Formula	Space group	Method	Result
Mg2WCo5B2	P4/mbm, #127	r²SCAN	avg. Bader charge (Mg) 1.62 e; avg. Bader charge (W) 0.28 e; avg. Bader charge (Co) -0.50 e; avg. Bader charge (B) -0.51 e
Ca4Ru2O9	P21/c, #14	r²SCAN	avg. Bader charge (Ca) 1.59 e; avg. Bader charge (Ru) 2.11 e; avg. Bader charge (O) -1.18 e